First-principles data

Formula & Space group & Case & Theory & Remark & Result \\
\hline
LaBiO2Te & I4mm & - & r²SCAN+rVV10 & - & mass per unit volume 8.02 g cm⁻³; cohesive energy E$_{c}$ 5.14 eV per atom \\
HfSnO4 & P2/c & - & r²SCAN+rVV10 & - & mass per unit volume 8.34 g cm⁻³; decomposition energy ΔE$_{d}$ (compound minus competing phases) 33 meV atom⁻¹; cohesive energy E$_{c}$ 6.47 eV per atom \\
Cu3Fe2IrO6 & C2/m & - & r²SCAN & - & elastic shear modulus 38 GPa; Young's modulus of elasticity 106 GPa \\
TbYSb2 & R-3m & (10-14) surface & r²SCAN+rVV10 & - & specific surface energy 0.8 J/m² \\
Sc2Hf8Sn2N9 & P4/mmm & (001) surface & r²SCAN & - & specific surface energy 0.9 J/m² \\
tetragonal Al$_{13}$Ti$_{7}$ & P4/mmm, no. 123 & - & r²SCAN & - & bulk modulus K 115 GPa \\
triclinic Cr$_{2}$Sn$_{3}$O$_{22}$P$_{4}$ & P$\bar{1}$, no. 2 & - & G0W0@r²SCAN & - & calculated G₀W₀ quasiparticle band gap 4.73 eV \\
orthorhombic MoTaS$_{4}$ & Pmma, no. 51 & - & r²SCAN & - & elastic shear modulus 28 GPa; Young's modulus of elasticity 68 GPa \\
K16Mo7O29 & Pm & - & r²SCAN & - & elastic shear modulus 7 GPa; Young's modulus of elasticity 19 GPa \\
Hf2Ru3In2 & I4/mmm & - & r²SCAN & - & mass per unit volume 12.04 g cm⁻³; cohesive energy E$_{c}$ 5.72 eV per atom; total density of states (TDOS) at E$_{F}$ 0.103 per eV per atom \\
triclinic H$_{9}$O$_{49}$PbFe$_{5}$S$_{12}$ & P1, no. 1 & - & r²SCAN+U+rVV10 & - & atomic volume 12 Å^3/atom \\
orthorhombic SnHgLi$_{2}$Se$_{4}$ & Pmn2$_{1}$, no. 31 & elements: metals & r²SCAN+rVV10 & - & minimum swap energy ΔE$_{swap}$ over pairs of unlike atoms 0.19 eV \\
tetragonal Lu$_{2}$GdH$_{3}$O$_{3}$ & I$\bar{4}$m2, no. 119 & - & r²SCAN & - & elastic shear modulus 81 GPa; Young's modulus of elasticity 204 GPa \\
orthorhombic perovskite InNdO$_{3}$ & - & - & HSE06 & without spin-orbit coupling & HSE06 minimum same-k energy spacing from the lowest conduction band to the next near the conduction band minimum (up to 5 eV) 2.24 eV \\
rhombohedral YLa$_{3}$TlNa$_{3}$Se$_{8}$ & R$\bar{3}$m, no. 166 & - & r²SCAN & - & calculated band gap E$_{g}$ 1.8 eV \\
(12$\bar{3}$8) rhombohedral Ru$_{4}$TaHfSc$_{2}$ surface & R$\bar{3}$m, no. 166 & - & r²SCAN & - & work function Φ 3.6 eV \\
triclinic Sn$_{23}$Sr$_{7}$Sb$_{2}$O$_{32}$ & P1, no. 1 & - & r²SCAN & - & net magnetic moment μ 0.0 Bohr magnetons per atom \\
beta-CuSCN & R3m, no. 160 & - & HSE06 & - & ΔE$_{f}$ 0.1 eV per atom \\
tetragonal Sn$_{5}$Ni$_{25}$CsTe$_{10}$ & P4/m, no. 83 & - & r²SCAN+rVV10, for its lowest face & - & E$_{surf}$ 0.14 J/m²; Φ 2.88 eV \\
(100) triclinic Te$_{7}$O$_{6}$F$_{30}$ surface & P$\bar{1}$, no. 2 & - & r²SCAN+rVV10 & - & specific surface energy 0.1 J/m² \\
(110) monoclinic HgAg$_{2}$SiSe$_{2}$S$_{2}$ surface & C2, no. 5 & - & r²SCAN & - & specific surface energy 0.3 J/m² \\
(10$\bar{1}$1) hexagonal PtMgGe surface & P$\bar{6}$2m, no. 189 & - & GGA-PBEsol & - & specific surface energy 1.1 J/m² \\
Ni23Ge6Se4 & Cm & - & r²SCAN+rVV10 & - & atomic volume 12 Å^3/atom \\
Rh2Ir7HgSn8Bi2 & R-3m & (0001) surface, another cut & r²SCAN & - & specific surface energy 0.3 J/m² \\
hexagonal BaO & P6$_{3}$/mmc, no. 194 & - & r²SCAN & - & atomic volume 21 Å^3/atom \\
FeCoAs4 & P2/m & - & r²SCAN & - & mass per unit volume 7.49 g cm⁻³; decomposition energy ΔE$_{d}$ (compound minus competing phases) 18 meV atom⁻¹; cohesive energy E$_{c}$ 3.69 eV per atom; total density of states (TDOS) at E$_{F}$ 0.12 per eV per atom \\
Ga2Al4O9 & C2/m & - & HSE06 & - & calculated band gap E$_{g}$ 5.4 eV \\
tetragonal BiAsO$_{4}$ & I4$_{1}$/a, no. 88 & - & HSE06 & - & calculated band gap E$_{g}$ 4.4 eV \\
trigonal Ac$_{7}$Ca$_{14}$P$_{6}$NI$_{28}$ & P3, no. 143 & - & r²SCAN+U, at the ground state's structure & - & predicted Ce³⁺ 5d level position below the host CBM 0.28 eV \\
zircon-type VGdO$_{4}$ & - & ion: H, by: interstitial, directions: 1 & a search for hops corrected in HSE06 (with a learned potential, which alone relaxed some or all structures) & - & HSE06-calculated migration energy E$_{m}$ of H_i along the easiest route 0.36 eV \\
trigonal CaBa$_{2}$Te$_{3}$ & P$\bar{3}$m1, no. 164 & - & r²SCAN+rVV10 & - & ΔE$_{f}$ -2.0 eV per atom \\
Mn2Cu2Sn3 & Pnma & (001) surface & RPBE & on (001), next to Cu and Mn & E$_{ads}$(dissociated H$_{2}$, adjacent fragments, RPBE) 0.01 eV \\